Computed values

| crystal | case | theory | remark | stored energy of the relaxed damage [eV] |
|---|---|---|---|---|
| Sb2Te3 | Sb primary knock-on atom (PKA), tetradymite structure, bonded to 6 Te, 140-atom cell at 0 K, at r2SCAN+rVV10's lattice, kicked about 3° off [000-1], 49° from pointing at a bonded neighbour, on a line that passes 2.3 Å from the Sb atom 4.0 Å ahead, one trajectory after a recoil of 5.76 eV | PBEsol on r2SCAN geometries | not checked against measurements | 2.74 |